Simulation summary

We ran rev-vdW-DF2 on Al(N(CH3)2)(Cp)* → Al(Cp)* + N(CH3)2* on Al/Co-terminated CoAl(110) and found that its length of the breaking Al-N bond in the transition state is 2.56 Å, its rigid-slab imaginary frequency at the first-order saddle point, given as a positive number is 172 1/cm, its q_Bader(ads) at the TS is 0.08 e and its change in forward activation energy on including zero-point energy is 0.03 eV.

We ran HSE06+rVV10 on r2SCAN+rVV10 geometries on single Al atom on freestanding h-BN monolayer with a 21.8° tilt grain boundary of pentagon-heptagon (5-7) pairs containing B-B bonds (remark: the same calculation in r2SCAN+rVV10 missed its lab check) and found that its binding strength at the deepest site, measured from the isolated atom (positive if bound) is 1.21 eV, its transition-state energy for penetration relative to the free atom is 2.06 eV, its ΔE at the most stable site, relative to an adatom on the defect-free sheet is -0.89 eV and its transition-state energy for passing through the sheet, relative to an adatom on the pristine sheet is 2.38 eV.

We ran r2SCAN+rVV10 on a full inhibitor layer of benzoic acid (bound by PhCOOH + NH2* → C7H5O2* + NH3) on amorphous Si3N4 with 4.3 NH2 and 4.3 NH per nm² (1.16 nm² cell, 4.3 molecules per nm²) (remark: this method missed its lab check on layers' densities and losses; one patch of a glass that a learned potential made; the slab has a lower form) and found that its average reaction energy per molecule is -0.80 eV and its re-adsorption reaction energy of the least strongly bound molecule is -0.64 eV.

When antipolar orthorhombic (Pbca) HfO2 with Ba on 3.12% of the cation sites and compensating vacancies on 1.56% of the O sites (clamped to the polar phase's (111) plane at +3% biaxial strain, in its own lowest orientation, one quasi-random Hf31BaO63 cell) is calculated with LDA (remark: not checked against measurements), the pseudocubic short-axis length is 5.042 Å, the bpc (apc ≤ bpc ≤ cpc) is 5.086 Å and the largest pseudocubic lattice parameter is 5.262 Å.

When the unimolecular decomposition of CFCl2Br(g) to CCl2Br(g) and F(g) is calculated with CCSD(T)//ωB97X-D3(BJ) (remark: not checked against measurements), the BDE(0 K) is 4.47 eV.

We ran rev-vdW-DF2 on H substituting for one Ni atom at a depth of 0.5 Å in Ni/Si-terminated NiSi(111) (axes b < a < c, H sits at the side of the vacancy, whose formation is included) (remark: this method missed its lab check on pure metals; metastable, as the impurity lies lower away from the site) and found that its substitution energy (H taken from gaseous ½ H2, Ni returned to ferromagnetic solid Ni) is 1.40 eV and its E_seg (vs. equivalent site 4.0 Å deep, negative when this site is preferred) is -0.98 eV.

We ran r2SCAN on oxygen interstitial (O_i) in amorphous In-Ga oxide with In:Ga = 1:2 (at a site where it rests at charge 0 as a peroxide ion, with O bonded to Ga at 1.90 Å, Ga at 1.97 Å, and O bonded to In at 2.15 Å, In at 2.26 Å, Fermi level at the conduction band minimum, against ½O2) (remark: a learned potential made the glass; not checked against measurements, and a related check on crystals missed; one site in one model) and found that its defect formation energy E^f[X^q] for q = 0 is 1.00 eV and its defect formation energy E^f[X^q] for q = -2 is -1.27 eV.

We ran TASK on r2SCAN geometries on Mo-doped ZnO (P63mc, 2.08% of Zn sites substituted, 8.8×10²⁰ cm⁻³) (neutral dopants on a regular lattice, r2SCAN cell of the dopant-free crystal, SOC off) (remark: not checked against measurements) and found that its doping-induced valence band edge shift (aligned at the host cores) is -0.017 eV, its VBM spectral weight is 85 %, its molybdenum character of the valence band edge is 0.2 %, its VBM exchange splitting ΔEex (minority − majority) is 0.005 eV, its CBM energy of the doped crystal relative to the pristine CBM, after alignment at the host cores is -0.088 eV and its Bloch spectral weight of the CB edge is 98 %.

We ran r2SCAN-D4//ωB97X-D3(BJ) on dissociative electron capture by InCl2(NC4H8) in the gas phase giving InCl2 + NC4H8⁻ (ligand: pyrrolidino) (remark: not checked against measurements) and found that its Eth (thermochemical, 0 K) is 1.57 eV.

We ran RPBE on TiN (Fm-3m) (under a constant hydrostatic pressure of 4 GPa, in tension along [111], other stresses relaxed, stress and strain counted from the hydrostatic state) (remark: past the first instability in r2SCAN) and found that its Cauchy stress at 17.5% tensile strain is 62.9 GPa, its Cauchy stress at 20% tensile strain is 69.9 GPa, its Cauchy stress at 22.5% tensile strain is 76.2 GPa, its Cauchy stress at 25% tensile strain is 81.9 GPa, its Cauchy stress at 27.5% tensile strain is 87.0 GPa and its Cauchy stress at 30% tensile strain is 91.5 GPa.

We ran HSE06-D3//r2SCAN+rVV10 on Hf(NMe2)4 adsorbed on Ge(100)-(2×1), with one Cl on each dimer atom (coverage 0.78 per nm², reacted: HfC8H24N4Cl (with Cl from the surface, on Ge)) (remark: not checked against measurements; other products may be lower) and found that its E_ads for reactive adsorption from the gas phase (negative if exothermic) is -1.29 eV.

We ran rev-vdW-DF2 on the band of the Si-H stretch of SiH3 bonded to C (mixed with the Si-H stretch of SiH bonded to three C; the lower in wavenumber of 2 such; 2 modes per cell) at the reacting site after the step SiH4(g) → SiH3* + H* (at two bonded surface atoms (bare Si and bare C)) on 4H-SiC(11-20) slab with H atoms on the remaining surface sites (supercell cross-section 1.1 nm²) (remark: the product may have lower forms) and found that its intensity-weighted harmonic frequency ΣI_iω_i/ΣI_i is 2120 1/cm.

When Ga on Zn's site next to a vacancy of O in InGaZnO4 (P2/m) (with its cations ordered, on the O site with 2 Ga + 2 Zn neighbours at a mean 1.99 Å, net spin 1 μB at charge +2 and 0 μB at charge +1, in a metastable form at charge +2) is calculated with DD-r2SCAN (remark: one charge is never the lowest (negative U); the pair isn't bound at some charges; such values missed their lab check), the free-to-bound emission linewidth at 0 K (electron capture in charge state +2) is 0.40 eV and the luminescence band width at 0 K for capture of a hole by the defect with charge +1 is 0.47 eV.

When the reaction Si-O + HF → Si-F + H-O of one molecule with one Si-O bond in low-density amorphous SiO2 network (scission of a representative 1.61 Å bond, with 4 O around the attacked silicon and 2 Si subtending 146° at the leaving oxygen) is calculated with rev-vdW-DF2 on r2SCAN+rVV10 geometries (remark: not checked against measurements; the glass is a bond-switching model), the pre-reaction complex (PRC) formation energy from the free gas molecule and the empty glass host is -0.32 eV.

When gaseous HfHCl3 (name: trichlorohydridohafnium) is calculated with B2GP-PLYP-D3(BJ)//ωB97X-D3(BJ) (remark: not checked against measurements), the IE_v is 11.49 eV, the ionization energy (adiabatic) is 10.67 eV, the vertical electron affinity is 0.46 eV, the EA (adiabatic) is 0.90 eV and the anion vertical electron detachment energy (VEDE) is 1.84 eV.

We ran r2SCAN+rVV10 on a Mo atom (bonded to O and 4 Cl, and to 2 Ir of the surface) of intact adsorbed MoOCl4 on clean Ir(111) (coverage = 0.98/nm2) (remark: partly dissociated, with a bond stretched by over 18%; at best metastable, as a reacted form is lower) and found that its d(Mo–O) is 1.76 Å, its smallest bond length d(Mo–Cl) is 2.29 Å, its longest Mo–Cl bond length is 2.82 Å, its minimum adsorbate–substrate bond length d(Mo–Ir) is 2.49 Å, its maximum Mo–Ir bond distance to the substrate is 2.91 Å and its height h above the top non-H atom of the adsorbate-free slab is 2.3 Å.